| Formula | Symmetry | System | Method | Remark | Result |
|---|---|---|---|---|---|
| CdMg₃Zn₂Se₆ | P3m1, no. 156 | - | vdW-DF-cx | - | computed Eg 1.47 eV |
| ordered Ga₀.₅Al₀.₅N | P3m1, no. 156 | V_N× center (site 6 of 6), 48-atom cell | HSE06 | doubtful | cell spin magnetic moment 0.500 Bohr magnetons; highest spin magnetic moment among all atomic sites 0.025 Bohr magnetons |
| fcc Co (111) surface | - | 10.1 Å film | RPBE | - | density of electronic states g(E) within roughly 0.2 eV on either side of the Fermi level 1.107 states/eV per atom; spin polarization near EF -72.72 %; highest spin magnetic moment among all atomic sites 1.822 Bohr magnetons |
| ordered W₀.₅Mo₀.₅O₃ | Pm, no. 6 | 2D slab, 2 layers | rev-vdW-DF2 | doubtful | E_vac − E_CBM 7.12 eV |
| MgZn5S4Te2 | P3m1 | - | PBE | - | formation enthalpy -0.71 eV/atom |
| TaWS₃Te | P3m1, no. 156 | V_Te× center, 24-atom cell, from the pure elements | r2SCAN+D3(BJ) | - | E_f 2.17 eV |
| AlIn₂B₃N₆ | Cm, no. 8 | - | MACE-MPA-0 (machine-learned potential) | - | volume per atom 11.2 Å3/atom |
| In₂Al₄NAs₅ | P3m1, no. 156 | V_As× center (site 2 of 5), 36-atom cell, from the pure elements | PBE+rVV10L | doubtful: it includes the strain energy of another functional's geometry | E_f 3.31 eV |